First-principles data

tetragonal intermetallic VPd9Al2 (space group P4/mmm), indium dopant on a palladium site (In_Pd) (site 1 of 4), 1 out of 36
functional: GGA-PBEsol
energy of substitution: -0.30 eV

rhombohedral barium molybdenum fluoride (BaMoF6) (space group R-3), chromium dopant on a molybdenum site (Cr_Mo), 1 out of 4
functional: r2SCAN meta-GGA
remark: doubtful: the run may have ended in a false, metastable or unconverged electronic or spin state
energy of substitution: -1.41 eV

tetragonal hafnium germanide (Hf3Ge2) (space group P4/mbm), iron dopant on a germanium site (Fe_Ge), 1 out of 12
functional: MACE-MPA-0 (machine-learned potential)
energy of substitution: 1.64 eV

CdHg2ZnTe4 (space group P-42m), Ga substituting for Zn, 1 in 4
functional: DFT-LDA
remark: doubtful: it includes the strain energy of another functional's geometry
energy of substitution: 0.52 eV

tetragonal intermetallic VGa3 (space group I4/mmm), aluminum dopant on a gallium site (Al_Ga) (site 2 of 2), 1 out of 27
functional: HSE06 hybrid DFT
energy of substitution: -0.28 eV

β-gallium monosulfide, germanium dopant on a sulfur site (Ge_S), 1 out of 16
functional: HSE06+D3(BJ)
remark: doubtful: it includes the strain energy of another functional's geometry
energy of substitution: 3.72 eV

CaZrTeO6 (space group P312), N substituting for O, 1 in 18
functional: r2SCAN meta-GGA
energy of substitution: 4.98 eV

monoclinic cadmium gallium tin oxide (CdGa2SnO6) (space group C2/c), indium dopant on a tin site (In_Sn), 1 out of 4
functional: r²SCAN+D3(BJ)-ATM
remark: doubtful: it includes the strain energy of another functional's geometry
energy of substitution: 2.25 eV

trigonal cadmium mercury selenide (Cd5HgSe6) (space group P31m), gold dopant on a cadmium site (Au_Cd) (site 2 of 2), 1 out of 15
functional: MACE-MPA-0 (machine-learned potential)
energy of substitution: 1.52 eV

tetragonal intermetallic ZrNbGa (space group I4/mmm), aluminum dopant on a gallium site (Al_Ga), 1 out of 10
functional: GGA-PBEsol
energy of substitution: 0.57 eV

monoclinic magnesium cobalt fluoride (MgCoF5) (space group C2/c), antimony dopant on a magnesium site (Sb_Mg), 1 out of 8
functional: vdW-DF2
remark: not the ground state; doubtful: it includes the strain energy of another functional's geometry
energy of substitution: 3.26 eV

Zr2Al3 (space group Fdd2), W substituting for Zr, 1 in 12
functional: DFT-LDA
remark: doubtful: it includes the strain energy of another functional's geometry
energy of substitution: 1.32 eV

monoclinic platinum palladium nickel germanide (Pt4PdNi3Ge8) (space group Cm), copper dopant on a nickel site (Cu_Ni) (site 3 of 3), 1 out of 6
functional: r2SCAN meta-GGA
energy of substitution: 0.94 eV

scheelite-type calcium molybdenum oxide, selenium dopant on an oxygen site (Se_O), 1 out of 16
functional: DFT-LDA
remark: doubtful: it includes the strain energy of another functional's geometry
energy of substitution: 5.09 eV

monoclinic Ba4GeTeI2 (space group P2/m), antimony dopant on a germanium site (Sb_Ge), 1 out of 4
functional: HSE06 hybrid DFT
remark: doubtful: it includes the strain energy of another functional's geometry
energy of substitution: -1.57 eV

tetragonal intermetallic NbAgGa2 (space group P4/mmm), germanium dopant on a gallium site (Ge_Ga), 1 out of 16
functional: SOGGA
remark: doubtful: it includes the strain energy of another functional's geometry
energy of substitution: 0.37 eV